When the breakup of the free negative ion AsCl₂(SH)⁻ into AsCl(SH) and Cl⁻ fragments is calculated with ωB97M-V//ωB97X-D3(BJ) (remark: not checked against measurements), the energy change on dissociation at 0 K is 1.38 eV.
When N on O's site in amorphous In-Ga-Zn oxide (In:Ga:Zn = 2:2:1) (at an O site originally bonded to Ga at 1.83 Å, Ga at 1.87 Å, In at 2.19 Å) is calculated with HSE06 (remark: a learned potential made the glass; not checked against measurements, and a related check on crystals missed; a single hole may be bound too weakly; one site in one model), the donor ionization energy (1+/0) is 0.89 eV, the (0/1-) defect level below the bottom of the conduction band is 0.74 eV, the (1+/0) defect level above the top of the valence band is 1.71 eV and the acceptor ionization energy (0/1-) is 1.86 eV.
We ran r2SCAN+rVV10 on a surface Zn atom (bonded to 3 O, and to O of the adsorbate; 1.1 Å below the adsorbate-free surface's top heavy atom) beside the adsorbed product of the step O-ZnEt* + H2O → O-Zn(OH)* + C2H6 (earlier: ZnEt2 binds at O-H and loses Et as C2H6) on amorphous InGaZnO₄ bearing 6.9 OH groups per square nanometer (adsorbate coverage of 0.86 per nm²) (remark: one small patch, and a learned potential made the glass; the surface is metastable, as it has a lower form; the product may have lower forms) and found that its d_min(Zn–O) is 1.93 Å, its largest bonded Zn–O distance is 1.98 Å and its Zn–O(ads) bond length is 2.02 Å.
When TiAl3-type Pd₃Ta ((101) surface orientation, in-plane transport direction orthogonal to [010], no grain boundaries, purely diffuse surface scattering) is calculated with r2SCAN + a Boltzmann size-effect model (remark: not checked against measurements; its bulk resistivity comes from a calculation that missed its lab check), the resistivity at 295 K for a film thickness of 5 nm is 26.7 μΩ-cm, the resistivity at 295 K for a film thickness of 10 nm is 19.6 μΩ-cm and the resistivity at 295 K for a film thickness of 20 nm is 15.5 μΩ-cm.
We ran r2SCAN+rVV10 on AlMe3 adsorbed on bare 4H-SiC(11-20) (undissociated, 0.93 molecules/nm²) and found that its Q_Bader(adsorbate), net is 0.05 e and its shift in the local vacuum level above the surface upon adsorption is -1.17 eV.
We ran r2SCAN ΔSCF on r2SCAN+rVV10 geometries on a C atom (in C5H2F6O2; bonded to 3 F and C; one of 2 alike) of reacted hexafluoroacetylacetone (enol) (turned into C6H5F6O2 (with CH3 from the slab, on Si)) on a-SiO₂ (4.1 Si-CH₃/nm²) (adsorbate coverage of 0.69 per nm²) (remark: its lab check passed, but had no case like this; one small patch, and a learned potential made the glass; other products may be lower) and found that its binding energy E_b of the carbon 1s level with respect to the vacuum level of the surface without adsorbates (calibrated to one measured line) is 297.40 eV.
We ran LC-ωPBE-D3(BJ)/SMD//B3LYP-D4 on the Zr–N bond-breaking step in wet etching of surface-oxidized zirconium nitride by aqueous HF with H₃O⁺ (Zr(OH)₃-NHZr(OH)₃ cluster) (1 M pre-complexed etchant, +3 explicit H2O, new metal-ligand bond forms first) (remark: this method missed its lab check; no saddle was found, so a constrained structure stands in for it; includes the metal's uptake of water; the metal may hold too few waters; forms with a further bridge, which can be much lower, were left out) and found that its ΔG(isolated reactants → transition state 2) for cleavage of the Zr–N bond at 25 °C is -164.8 kJ/mol.
When tetragonal (P42/nmc) ZrO2 with La on 6.25% of the cation sites and Nb on 6.25% of the cation sites (clamped to the polar phase's (001) plane at 0% biaxial strain, in its own lowest orientation, one quasi-random Zr28La2Nb2O64 cell) is calculated with PBEsol (remark: the same calculation in r2SCAN+rVV10 missed its lab check), the direction-averaged clamped-strain static permittivity is 53.5, the out-of-plane static dielectric constant (constant strain, c axis in plane) is 65.6, the lowest principal static dielectric constant at constant strain is 21.7, the intermediate principal component of the static permittivity tensor (clamped) is 65.5 and the largest eigenvalue of the static dielectric tensor at fixed strain is 73.3.
We ran HSE06 on a H_N center in wurtzite aluminum nitride (P6₃mc) (neutral, H relaxed off-center, resembling a vacancy-interstitial pair) and found that its H–N distance (3rd to 4th nearest N among the neighbors of H and of its initial site) is 2.31 Å, its H–N stretching force constant for the 3rd to 4th nearest N among the neighbors of H and of its initial site is 2.9 eV/Å², its hydrogen–aluminum separation for the 4th to 5th nearest Al atoms in the combined coordination environment of H and its original site is 3.23 Å and its H–Al stretching force constant for the 4th to 5th nearest Al among the neighbors of H and of its initial site is -0.1 eV/Å².
We ran RPBE on a Si dangling bond (backed by two Si and one O) near the interface of SiO2 on Si(001) (1.2 Å into the Si from interface 1, total charge 0, reaction: Si• + NH3 → Si-NH2 + H) (remark: one path at one site in one model; the released atom ends up bonded, not free; an end point may not be fully relaxed; the path dips below its end; not checked against measurements) and found that its FS energy referenced to the separated reactants, neutral dangling bond and gas-phase NH₃ is 0.39 eV.
When rutile-type TiO₂ with 1 Si substituted for Ti per 8 formula units ((110)-oriented film under -2% biaxial strain, space group C2/m, axes of the ideal rutile cell with a ≤ b, single domain, 0 K, constant strain) is calculated with r2SCAN+rVV10 with PBEsol's Born charges and ε∞ (remark: this method missed its lab check; for one orientation of the dopants; undoped rutile TiO2 comes out much too soft), the mean zero-frequency dielectric permittivity ε(0) is 53.5, the static dielectric constant perpendicular to the film is 66.2, the static dielectric constant along a is 52.7, the b-axis static k value is 52.7 and the static permittivity ε_c is 55.3.
We ran rev-vdW-DF2 on the band of the symmetric C-H stretch of CH3 bonded to Si (3 modes per cell) at the reacting site after the step SiMe3(NMe2) → SiMe3* + NMe2* on bare p(2x2) Si(100) slab with buckled Si–Si dimers (cell area 1.2 nm²) (remark: the product may have lower forms) and found that its intensity-weighted average harmonic wavenumber is 2917 cm^-1.